Crystal; Space group; experiment; Method; Remark; Formation energy [eV per atom]
ZnLa2MnO6; R-3; -; GGA-PBEsol; -; -2.66
SnSeTe; I212121; -; DFT-LDA; doubtful: it includes the strain energy of another functional's geometry; -0.09
BeCu2GeO4; I-4; -; r2SCAN meta-GGA; -; -1.47
Ni2CoSn; F-43m; -; r2SCAN meta-GGA; -; 0.02
Re3Si; Fm-3m; Re3Si (phase not stated): formation enthalpy = -12.6 kcal/mol (298 K); GGA-PBEsol; -; 0.11
Nb3VAu2 intermetallic; P1; -; PET-MAD-S 1.6 (machine-learned potential); -; -0.07
Lu4P3Bi; Pm-3m; -; GGA-PBEsol; -; -1.24
Ta2AgTe4 (tantalum silver telluride); P3m1; -; HSE06 hybrid DFT; doubtful: it includes the strain energy of another functional's geometry; -0.35